{"formula": "monoclinic SrAl2GeO6", "sg": "#15", "xc": "r2SCAN with spin–orbit coupling", "r2SCAN gap with the coupling [eV]": 4.49}
{"formula": "triclinic C21H14O5", "sg": "#2", "xc": "r2SCAN+rVV10", "hole mass (at 6° from [01−1]) [m_e]": 3.2, "hole mass (at 10° from a) [m_e]": 5.2, "hole mass (at 27° from the normal to the ac plane) [m_e]": 48}
{"formula": "La3YAu4", "sg": "P4/mmm", "xc": "r²SCAN", "nearest neighbours (Y–Au) [Å]": 3.09, "nearest neighbours (La–Au) [Å]": 3.24}
{"formula": "orthorhombic CaV4O10", "sg": "#25", "xc": "r2SCAN+U shifted to the HSE06 gap", "refractive index at 589 nm (along a)": 2.23, "refractive index at 589 nm (along b)": 2.33, "refractive index at 589 nm (along c)": 2.20}
{"formula": "orthorhombic Se", "sg": "#19", "xc": "r2SCAN+rVV10 shifted to the HSE06 gap", "refractive index at long wavelengths": 2.61, "electronic permittivity": 6.83, "refractive index at 589 nm": 3.02, "birefringence at long wavelengths": 0.061, "birefringence at 589 nm": 0.119, "onset of direct absorption at 1 per μm [eV]": 2.35, "observed": "Se (amorphous, glassy): refractive index 2.78 (at 589.3 nm); Se (trigonal, P3121): size of the birefringence 1.04; Se (α-monoclinic, P21/c): electronic permittivity 6.1"}
{"formula": "tetragonal Sr2Ir3CuSn4", "sg": "#115", "xc": "r²SCAN", "reflectance (450 nm) [%]": 49, "reflectance (550 nm) [%]": 53, "reflectance (633 nm) [%]": 57, "reflectance (650 nm) [%]": 59}
{"formula": "hexagonal YCdZn", "sg": "#189", "xc": "r²SCAN", "unscreened plasma energy of free electrons [eV]": 3.68, "least unscreened plasma energy over polarisations [eV]": 2.56, "lowest plasmon [eV]": 12.14, "plasmonic quality −ε1/ε2 at 633 nm": 0.01, "sunlight absorbed by an opaque piece [%]": 42, "daylight through a 10 nm film [%]": 22}
{"formula": "Cu2CoO4", "sg": "Fd-3m", "xc": "r2SCAN+U", "site moments (Cu) [μB]": 0.96, "site moments (Co) [μB]": -2.28, "site moments (O) [μB]": 0.40}
{"formula": "orthorhombic LaPt2Al", "sg": "#62", "xc": "r²SCAN", "electrons per atom (filled shells, La 5d)": 2.0, "band centre from the Fermi level (filled shells, La 5d) [eV]": -3.15, "electrons per atom (filled shells, La 4f)": 0.2, "band centre from the Fermi level (filled shells, La 4f) [eV]": -2.46, "electrons per atom (filled shells, Pt 5d)": 9.0, "band centre from the Fermi level (filled shells, Pt 5d) [eV]": -3.54}
{"formula": "cubic CuAlGe", "sg": "#216", "xc": "r²SCAN", "bulk modulus [GPa]": 102}
{"formula": "orthorhombic Ca5LaGa6", "sg": "#65", "xc": "r²SCAN", "elastic constant (C11) [GPa]": 94.8, "elastic constant (C12) [GPa]": 6.7, "elastic constant (C13) [GPa]": 31.6, "elastic constant (C22) [GPa]": 94.3, "elastic constant (C23) [GPa]": 33.5, "elastic constant (C33) [GPa]": 65.9}
{"formula": "Ta2Cr3Mn", "sg": "R-3m", "xc": "r²SCAN", "mean Bader charge (Ta) [e]": 0.70, "mean Bader charge (Cr) [e]": -0.29, "mean Bader charge (Mn) [e]": -0.52}
{"formula": "tetragonal RhCu5Au2", "sg": "#139", "xc": "r²SCAN", "elastic constant (C11) [GPa]": 241, "elastic constant (C12) [GPa]": 119, "elastic constant (C13) [GPa]": 160, "elastic constant (C33) [GPa]": 181, "elastic constant (C44) [GPa]": 87.1, "elastic constant (C66) [GPa]": 54.2}
{"formula": "CuIn2", "sg": "C2/c", "xc": "r²SCAN", "unscreened plasma energy of free electrons [eV]": 9.10, "least unscreened plasma energy over polarisations [eV]": 8.97, "lowest plasmon [eV]": 11.89, "plasmonic quality −ε1/ε2 at 633 nm": 0.98, "sunlight absorbed by an opaque piece [%]": 17, "daylight through a 10 nm film [%]": 13}
{"formula": "cubic ScTiZnGa", "sg": "#216", "xc": "r²SCAN", "mean spins with what they induce (Ti) [μB]": 1.38}
{"formula": "Cu11V6O26", "sg": "P-1", "xc": "HSE", "computed least direct gap [eV]": 3.21}